Calculated properties

When gaseous MoCl5, the monomer of Mo2Cl10 (from the crystal with space group Pnma, 4 formula units per primitive cell) is calculated with rev-vdW-DF2, the total dipole moment μ$_{tot}$ is 0.62 D and the lowest harmonic wavenumber is 50 cm⁻¹.
We ran PBEsol ΔSCF on r2SCAN+rVV10 geometries on a Sn atom (in C4H12N2Sn; bonded to 2 N, and to O of the surface) of the adsorbed product of the step O-Sn(NMe2)3* + H → O-Sn(NMe2)2* + HNMe2 (earlier: Sn(NMe2)4 binds at O-H and loses NMe2 as HNMe2) on α-cristobalite SiO2(101) with 4.9 single silanols per nm² (coverage 0.61 per nm²) (remark: not checked against measurements; the product may have lower forms) and found that its core-level Sn 3d5/2 binding-energy shift (relative to Sn bonded to 4 N in gaseous Sn(NMe2)4) is 0.45 eV.
When non-polar orthorhombic (Pbcn) HfO2 with Y on 6.25% of the cation sites, compensating vacancies on 1.56% of the O sites and uncompensated vacancies on 3.12% of the O sites (zero external stress, random alloy modelled by one Hf$_{30}$Y$_{2}$O$_{61}$ SQS) is calculated with r²SCAN (remark: not checked against measurements; an electronic state is unsure), the energy relative to the polar orthorhombic Pca2_1 phase is 53.1 meV per formula unit.
We ran r2SCAN+rVV10 on C$_{2}$H$_{6}$ on hydroxylated α-Al$_{2}$O$_{3}$(0001) with 15.3 bridging OH per nm² (non-dissociative adsorption, θ = 0.73 nm⁻²) and found that its slab deformation energy is 0.00 eV, its energy cost of distorting the adsorbate from its free geometry to its adsorbed geometry is 0.00 eV, its interaction energy between the deformed adsorbate and the deformed surface is -0.27 eV and its nonlocal dispersion component of E$_{ads}$ is -0.16 eV.
When the process CH$_{2}$BrI(g) + e⁻ → CHBrI(g) + H⁺(g) + 2e⁻ is calculated with PBE0-D3(BJ)//ωB97X-D3(BJ), the thermochemical threshold at 0 K is 17.58 eV.
When NH$_{2}$ adsorbed on the clean, buckled-dimer Si(100)-p(2×2) surface (non-dissociative adsorption, θ = 0.85 nm⁻²) is calculated with HSE06-D3//r2SCAN+rVV10 (remark: the same calculation in r2SCAN+rVV10 missed its lab check), the ΔE$_{ads}$ (negative means binding) is -3.72 eV.
We ran ωB97M-V//ωB97X-D3(BJ) on the gas-phase dissociative ionization e⁻ + FeCp(SiH3)(CO) → Fe(SiH3)(CO)⁺ + Cp + 2 e⁻ (remark: not checked against measurements; a ground state's spin is unsure; spin-contaminated) and found that its thermochemical threshold at 0 K is 10.70 eV.
We ran r²SCAN on an O atom (bonded to 2 In and 2 Zn; 2.83 Å from the defect) at an O vacancy (charge 0; the missing O was bonded to 1 In, 1 Ga and 2 Zn; nearest metals Ga at 1.8 Å, In at 2.3 Å, Zn at 2.5 Å, Zn at 2.5 Å and Zn at 3.2 Å) in glassy InGaZnO$_{4}$ (remark: not checked against measurements; a learned potential made the glass; with the core hole its sign may differ) and found that its initial-state O 1s core-level shift (CLS) from the mean O binding energy in the defect-free film is 0.63 eV and its initial-state O 1s core-level binding energy shift relative to the same atom in the defect-free structure is 0.18 eV.
We ran harmonic transition-state theory on r2SCAN+rVV10//rev-vdW-DF2 on the dissociation of adsorbed HCOOH into adsorbed COOH and H on Mo(321) (remark: the same calculation in rev-vdW-DF2 missed its lab check on barriers) and found that its log10 of the forward rate constant in s⁻¹ at 200 °C is 10.9, its log10 of the forward rate constant in s⁻¹ at 300 °C is 11.2, its log10 of the forward rate constant in s⁻¹ at 400 °C is 11.5, its log10 of the reverse rate constant in s⁻¹ at 300 °C, per site at unit coverages is 4.1 and its log10 of the reactive sticking probability at 300 °C is 0.0.
We ran PBEsol ΔSCF on HSE06 geometries on an O atom (bonded to 2 Si at 1.59 to 1.60 Å with an angle of 153°; 2.0 Å into the amorphous SiO2 from the interface) in a stack of m-phase ZrO$_{2}$(001) on an amorphous SiO$_{2}$ layer (remark: atoms' shifts narrowly missed their lab check; one small model of the interface; includes this model's interface dipole) and found that its O 1s core-level shift relative to the mean binding energy inside the monoclinic ZrO$_{2}$ is 1.59 eV, its initial-state part of the O 1s shift (relative to the mean line inside the monoclinic ZrO2) is -0.09 eV and its final-state (screening) part of the O 1s shift (relative to the mean line inside the monoclinic ZrO2) is 1.68 eV.
When the dissociative attachment process e + WF$_{2}$Cl$_{3}$ → Cl⁻ + WF$_{2}$Cl$_{2}$ in the gas phase is calculated with CCSD(T)//ωB97X-D3(BJ) (remark: not checked against measurements), the thermochemical threshold at 0 K is -0.20 eV.
When one Cl atom replacing one O atom in amorphous In-Ga-Zn oxide (In:Ga:Zn atomic ratio 10:1:1) (O site, original bond lengths Zn–O 1.97 Å, In–O 2.13 and 2.21 Å, Ga–O 2.15 Å, E$_{F}$ at the CBM, referenced to ½Cl$_{2}$ and ½O$_{2}$) is calculated with r²SCAN (remark: a learned potential made the glass; not checked against measurements; one site in one model), the formation energy of the defect in the +1 charge state is 0.82 eV.
When NdLuO$_{3}$ (perovskite) (Pnma, stress-free, axes a$_{pc}$ ≤ b$_{pc}$ ≤ c$_{pc}$) is calculated with PBEsol (remark: the same calculation in PBEsol on the r2SCAN+rVV10 structure missed its lab check), the ε$_{∞}$ along a is 4.66, the ion-clamped dielectric constant along b is 4.66 and the clamped-ion dielectric constant in the c direction is 4.37.
We ran scalar-relativistic MP2 on a single gas-phase pair of neutral N and Ne atoms (lowest-energy electronic solution found, vs. two non-interacting atoms) (remark: not checked against measurements) and found that its interaction energy at a separation of 2.2 Å is 0.274 eV, its interaction energy at a separation of 2.4 Å is 0.116 eV and its interaction energy at a separation of 2.6 Å is 0.046 eV.
When the gas-phase oxidative addition Rh(C2H4)(acac) + SiH4 → RhH(C2H4)(SiH3)(acac) (acac: acetylacetonate) is calculated with PW6B95-D3(BJ)//ωB97X-D3(BJ) (remark: the same calculation in ωB97M-V missed its lab check on transition metals' reaction enthalpies; the bond is only partly broken in the product), the enthalpy of reaction at 298 K is -145.0 kJ/mol.
When the gas-phase dissociation BEtCl2⁺ → BCl2⁺ + C2H5 is calculated with ωB97M-V//ωB97X-D3(BJ) (remark: not checked against measurements), the E$_{diss}$ at 0 K is 1.35 eV.